Formula  Space group  Case  Functional  Remark  Result
triclinic Pt<sub>2</sub>Au<sub>2</sub>Cu<sub>3</sub>  P-1  -  LDA  -  electronic density of states near the Fermi level (within about 0.4 eV) 0.436 states/eV per atom
monoclinic ordered Sn<sub>0.5</sub>Si<sub>3.5</sub>C  Cm  neutral interstitial lithium, 30-atom supercell  GFN1-xTB (tight binding)  -  electronic density of states near the Fermi level (within about 0.4 eV) 0.190 states/eV per atom
tetragonal NiIn<sub>2</sub>Te<sub>4</sub>  I-4  neutral nickel-on-indium antisite defect (site 1 of 2), 35-atom supercell  HSE06  -  electronic density of states near the Fermi level (within about 0.4 eV) 0.557 states/eV per atom
ScV2Ga4  I4/mmm  -  LDA  -  electronic density of states near the Fermi level (within about 0.4 eV) 0.585 states/eV per atom
orthorhombic Ti<sub>3</sub>GaO  Cmcm  -  PBEsol  -  electronic density of states near the Fermi level (within about 0.4 eV) 0.658 states/eV per atom
hexagonal NbWMo<sub>2</sub>Te<sub>8</sub>  P-6m2  antimony at the tellurium position (site 4 of 4), sublattice concentration 1/32  HSE06  doubtful: the cells may differ in a second way, such as a distortion that only some of them made, so their differences needn't come from the stated change  electronic density of states near the Fermi level (within about 0.4 eV) 0.312 states/eV per atom
orthorhombic CoCuIn  Cmcm  iron at the cobalt position, sublattice concentration 1/8  r2SCAN  -  electronic density of states near the Fermi level (within about 0.4 eV) 0.507 states/eV per atom; spin polarisation in the vicinity of the Fermi level 2.59 %; total magnetization of the cell 1.02 μB; highest spin magnetic moment among all atomic sites 2.896 μB
tetragonal Pd<sub>6</sub>CuGa  P4/mmm  -  SOGGA  -  electronic density of states near the Fermi level (within about 0.4 eV) 0.920 states/eV per atom
fluorite-type PtSn<sub>2</sub>  Fm-3m  copper at the platinum position, Cu doping level: 25%  HSE06  doubtful  electronic density of states near the Fermi level (within about 0.4 eV) 0.324 states/eV per atom
orthorhombic La<sub>2</sub>InBi<sub>5</sub>  Cmmm  germanium at the indium position, sublattice concentration 1/4  BEEF-vdW  -  electronic density of states near the Fermi level (within about 0.4 eV) 0.613 states/eV per atom
La3In5  Cmcm  Sn substituting for In (site 3 of 3), 1 in 20  r²SCAN+SOC  -  electronic density of states near the Fermi level (within about 0.4 eV) 0.649 states/eV per atom
tetragonal MgPt<sub>2</sub>Ga  P4/mmm  -  mBEEF  -  electronic density of states near the Fermi level (within about 0.4 eV) 0.238 states/eV per atom